Calculated properties

1. clean Co(0001) vs. amorphous HfO₂ with 6.7 OH/nm², initial uptake of MoO2Cl2 after the inhibitor (dimethylamino)trimethylsilane (100 Pa; a layer with a one-molecule gap in each cell wherever it stays), precursor at 10 Pa: transition-state theory on optB88-vdW//r²SCAN+rVV10 (no better than guessing on published processes) (remark: r2SCAN+rVV10 missed its lab check on sticking probabilities; first steps on ideal surfaces, not a film's selectivity; one patch of a glass that a learned potential made; this approach missed its lab check on selectivity; uptake on Co(0001) is rough) log10 of the uptake rate on Co(0001) over that on HfO2 (250 °C) 0.0
2. gaseous CH2FCH=CH2, name: 3-fluoropropene: binary-encounter-Bethe (BEB) theory on Hartree-Fock orbitals with an ωB97M-V threshold (remark: not checked against measurements) total electron-impact ionization cross section at 100 eV 7.74 Å², total electron-impact ionization cross section at 200 eV 6.45 Å², total electron-impact ionization cross section at 500 eV 3.93 Å², total electron-impact ionization cross section at 1000 eV 2.42 Å²
3. HfZrO4 [Cmmm], B on Hf's site: G0W0 from r²SCAN + r²SCAN relaxation energies (remark: the host's gap may be too narrow; the carriers probably lie mostly on the host's atoms; not converged with the cell's size; not checked against measurements) transition level above valence band (+3/+2) 1.25 eV
4. amorphous In-Ga oxide (In:Ga = 3:1), In atom (bonded to 6 O at 2.10 to 2.41 Å) (the higher in coupling of 2 such), defect-free, quenched sample 4: LAK on r²SCAN geometries (remark: such values missed their lab check, which had only other elements; a learned potential made the glass) quadrupole coupling C_Q of ¹¹⁵In 157 MHz
5. perovskite SrTiO3 with 2 Ga for Ti and 1 O vacancy in 8 formula units, lowest arrangement found, stress-free, space group Pmm2, pseudocubic axes a ≤ b ≤ c: PBEsol on r²SCAN+rVV10 geometries (remark: not checked against measurements; its symmetry isn't settled) mean Born effective charge of Ga along a 4.29 e, mean Born effective charge of Ga along b 4.29 e, mean Born effective charge of Ga along c 2.22 e, mean Born effective charge of O along a -3.00 e, mean Born effective charge of O along b -3.00 e, mean Born effective charge of O along c -2.97 e
6. bare W(110) slab, reaction C5HF6O2* + H2O → Hhfac + OH* at a full inhibitor layer of hexafluoroacetylacetone (enol) (bound by Hhfac → C5HO2F6* + ½ H2; 2.0 per nm²), 1.48 nm² cell, gas at 10 Pa: transition-state theory on r²SCAN+rVV10 (remark: this method missed its lab check on layers' densities and losses) log10 of the net rate per site in s⁻¹, ignoring competing reactions (150 °C) -29.3, log10 of the net rate per site in s⁻¹, ignoring competing reactions (250 °C) -21.5, log10 of the net rate per site in s⁻¹, ignoring competing reactions (350 °C) -16.8, log10 of the net rate per site in s⁻¹, ignoring competing reactions (450 °C) -13.4
7. gas-phase dissociation SiH(NHtBu)2 → Si(NHtBu)2 + H: r²SCAN-D4//ωB97X-D3(BJ) (remark: not checked against measurements) bond dissociation energy at 0 K 1.90 eV
8. gaseous OsI3, name: osmium triiodide: ωB97X-D3(BJ) Hirshfeld charge on the Os atom 0.11 e, least positive Hirshfeld charge on one I atom -0.06 e, most positive Hirshfeld charge on one I atom 0.02 e, Hirshfeld spin population on the Os atom 2.23, Hirshfeld spin population on each I atom 0.26
9. a free-standing (011) film of 16 cation layers cut from polar orthorhombic (Pca21) HfO2, polar axis c, bare, faces named by its polarization as cut: r²SCAN+rVV10 (remark: not checked against measurements; the film left that phase as it relaxed, and what it became depends on the search; the phase may yet survive in DFT; a lower form may have been missed) mean cation Bader charge in cation layer 7 (counted from the polarization's positive face) 2.65 e, mean cation Bader charge in cation layer 8 (counted from the polarization's positive face) 2.65 e, mean cation Bader charge in cation layer 9 (counted from the polarization's positive face) 2.65 e, mean cation Bader charge in cation layer 10 (counted from the polarization's positive face) 2.65 e, mean cation Bader charge in cation layer 11 (counted from the polarization's positive face) 2.65 e, mean cation Bader charge in cation layer 12 (counted from the polarization's positive face) 2.65 e
10. gas-phase reaction Ru(acac)2(cod) + NH3 → Ru(NH2)(acac)(cod) + Hacac, acac: acetylacetonato, cod: 1,5-cyclooctadiene: ωB97M(2)//PBE0-D3(BJ) (remark: not checked against measurements) reaction enthalpy at 298 K 134.9 kJ/mol
11. TaBr₂⁻ + Cl dissociation channel of electron attachment to an isolated TaClBr₂ molecule: r²SCAN-D4//ωB97X-D3(BJ) (remark: not checked against measurements; a ground state's spin is unsure) thermochemical threshold energy at 0 K 3.43 eV
12. amorphous Si₃N₄ with 4.3×10¹⁴ cm⁻² NH₂ and 4.3×10¹⁴ cm⁻² NH, H2 adsorbed on a full inhibitor layer of HCOOH (bound by HCOOH + NH2* → CHO2* + NH3; 4.3 per nm²), 1.16 nm² cell, gas at 10 Pa: transition-state theory on r²SCAN+rVV10 (remark: this method missed its lab check on layers' densities and losses; one patch of a glass that a learned potential made; the slab has a lower form) log10 of the equilibrium fractional coverage by the intact molecule, ignoring reactions (250 °C) -7.8
13. AlTiN₂ [I4₁/amd], Mo_Al defect, an ordered alloy: optB86b-vdW on r²SCAN geometries (remark: not checked against measurements) solution energy (against bulk Mo and bulk Al) 0.99 eV
14. bare Ru(0001), reaction Ta(NMe2)5 → C10H29N5Ta* + H* (by C-H scission; Ta(NMe2)5 = pentakis(dimethylamido)tantalum) at a full inhibitor layer of bis(dimethylamino)dimethylsilane (bound by SiMe2(NMe2)2 → SiC6H17N2* + ½ H2; 1.9 per nm²), 1.57 nm² cell: optB88-vdW//r²SCAN+rVV10 (remark: not checked against measurements; a product has no bond to the surface, and might desorb; the inhibitors move aside, over an unknown barrier) reaction energy (from the separated reactants to the adsorbed products) 0.13 eV
15. amorphous InGaZnO4, O atom (bonded to 2 In and 1 Ga; 3.36 Å from the defect) at an O vacancy holding two H (charge +2; as one H on metal and a hydroxyl; the missing O was bonded to 1 In, 1 Ga and 1 Zn; nearest metals Ga at 1.8 Å, In at 2.4 Å, Zn at 2.5 Å, Zn at 3.0 Å and Ga at 3.6 Å): HSE06 on r²SCAN geometries (remark: such values missed their lab check; a learned potential made the glass) quadrupole coupling C_Q of ¹⁷O 6.74 MHz
16. rs-MgO, (111) film clamped to the lattice of NbN, space group R-3m, pseudocubic axes a ≤ b ≤ c: PBEsol (remark: the same calculation in r2SCAN+rVV10 missed its lab check; r2SCAN+rVV10 missed a lab check of how strain shifts anatase's soft mode) soft-mode frequency along a 327 cm-1, soft-mode frequency along b 327 cm-1, soft-mode frequency along c 327 cm-1, soft-mode share of the ionic permittivity along a 0.32, soft-mode share of the ionic permittivity along b 0.32, soft-mode share of the ionic permittivity along c 0.32
17. diamond cubic Si [Fd3̄m], Hᵢ defect, charge +1, no free-carrier scattering, 1e20 defects/cm³: r²SCAN + T-matrix and Boltzmann transport (remark: this method missed its lab check on dopants that give free carriers; rough, as an atom is too loosely held to be harmonic) mean phonon-defect scattering rate from the force-constant change alone (1 THz) 0.0072 ns⁻¹, mean phonon-defect scattering rate from the force-constant change alone (1.5 THz) 0.042 ns⁻¹, mean phonon-defect scattering rate from the force-constant change alone (2 THz) 0.22 ns⁻¹, mean phonon-defect scattering rate from the force-constant change alone (3 THz) 77 ns⁻¹, mean phonon-defect scattering rate from the force-constant change alone (4 THz) 73 ns⁻¹, mean phonon-defect scattering rate from the force-constant change alone (6 THz) 18 ns⁻¹
18. SnMo6Se8 [R-3], r2SCAN structure: PBEsol product ρλ of resistivity and mean free path (constant mean free path, along a) 65.2 ×10⁻¹⁶ Ω m², product ρλ of resistivity and mean free path (constant mean free path, along c) 43.7 ×10⁻¹⁶ Ω m², product ρλ of resistivity and mean free path (constant mean free path, from the conductivity's mean over directions) 56.0 ×10⁻¹⁶ Ω m²
19. first transition state in the aqueous cleavage of the Si-O bond of SiF3-OSiH3 (a cluster model of SiO2) by water (helped by NH4⁺), 3 further explicit waters, etchant at 1 mol/L, associative path; at this point: Si-O forms: ωB97M-V/SMD//B3LYP-D4 Si-O Wiberg bond order (bond to the leaving group) 0.78, intrinsic atomic orbital charge on the central Si 2.10 e, intrinsic atomic orbital charge on the leaving O -1.02 e, Si-O Wiberg bond order (forming bond) 0.14
20. single Pt adatom on freestanding 1H-MoS₂ monolayer with a vertical O_S + O_S substitutional pair: HSE06+rVV10 on r²SCAN+rVV10 geometries (remark: the same calculation in r2SCAN+rVV10 missed its lab check) energy relative to the free atom (at the transition state for passing through) 0.65 eV, energy relative to an adatom on the pristine sheet (at the transition state for passing through) 3.53 eV
21. SiCl₄/AlN(101̄0), clean surface, coverage 1.08 per nm², reacted: split into SiCl3 (on Al and N) and Cl (on Al), 1 Si-Cl bond opened: r²SCAN+rVV10 (remark: not checked against measurements; other products may be lower) reactive adsorption energy from the gas (negative if exothermic) -3.58 eV
22. Si₀.₅Ge₀.₅(100)-(2×1) slab with one Cl adsorbed on each atom of the surface dimers, reaction Cl* + SiH4 → H* + SiH3Cl, 1.22 nm² cell, gas at 10 Pa: transition-state theory on optB88-vdW//r²SCAN+rVV10 (remark: r2SCAN+rVV10 missed its lab check on sticking probabilities; one random arrangement of the alloy) Arrhenius activation energy of the reaction from the adsorbed state (250 °C) 1.21 eV, log10 of the rate constant of the reaction from the adsorbed state in s⁻¹ (250 °C) -1.1, log10 of the reverse rate constant in s⁻¹ (250 °C) 1.2, log10 of the reaction probability per collision (250 °C) -13.4
23. TiSi2 [Fddd], free-standing 0.44 nm diameter [010] nanowire, with a the shortest axis and c the longest, 9 atoms per repeat, as Ti3Si6, 300 K, current along the wire: r2SCAN (remark: not checked against measurements; partly reconstructed from the ideal cut; magnetic here, unlike the bulk, perhaps spuriously) ballistic conductance (Fermi level shifted by -0.2 eV) 0.0003 G₀, ballistic conductance (Fermi level shifted by -0.1 eV) 0.000 G₀, ballistic conductance (Fermi level shifted by +0.1 eV) 0.000 G₀, ballistic conductance (Fermi level shifted by +0.2 eV) 0.0006 G₀
24. CaCu5-type Cu₅Sr: RPBE + Boltzmann transport (remark: the same calculation in r2SCAN missed its lab check) phonon-limited resistivity at 673 K (along a) 30.5 μΩ cm, phonon-limited resistivity at 673 K (along c) 13.8 μΩ cm, phonon-limited resistivity at 673 K (averaged over directions) 21.7 μΩ cm